r²SCAN predicts that HfGeTe [P4/nmm] has an unscreened plasma energy of the conduction electrons of 3.67 eV, a minimum principal-axis bare plasma energy ħω_p,min of 1.00 eV, a lowest plasmon energy ħω_pl of 18.16 eV, a solar absorptance α<sub>s</sub> (opaque) of 58 %, a daylight transmission at 10 nm thickness of 41 % and an energy width ΔE of the hyperbolic window of 0.64 eV.
r²SCAN predicts that MgCaSrBa [P4mm] has a V<sub>zz</sub> at the Ba nucleus of -3.46 ×10²¹ V/m², an EFG asymmetry parameter η at the Ba site of 0.00, an abs(C<sub>Q</sub>) for Ba of 19.7 MHz, a highest zero-field quadrupole resonance frequency of the Ba nuclei of 9.87 MHz, a V<sub>zz</sub> at the Sr nucleus of 0.88 ×10²¹ V/m² and an EFG asymmetry parameter η at the Sr site of 0.00.